DFT results

compound	system	theory	remark	out-of-plane IR intensity per cell [km/mol]
α-cristobalite SiO2(101) with 4.9 single silanols per nm²	band of the antisymmetric Si-O stretch of O bonded to two Si (one mode per cell) at the reacting site before the step O-SiMe3* + AlMe3 → O-AlMe2* + SiMe4 (earlier: SiMe3(NMe2) binds at O-H and loses NMe2 as HNMe2), 1.6 nm² cell	rev-vdW-DF2	not checked against measurements	340